formula  space group  theory  result
Ge₂O₇ScY  C2, monoclinic  r²SCAN  nearest neighbours (Ge–O) 1.74 Å; nearest neighbours (Sc–O) 2.09 Å; nearest neighbours (Y–O) 2.22 Å
Cu₂S₂SiTe₂Zn  C2, monoclinic  r²SCAN  nearest neighbours (Si–S) 2.18 Å; nearest neighbours (Cu–S) 2.30 Å; nearest neighbours (Zn–S) 2.39 Å; nearest neighbours (Si–Te) 2.53 Å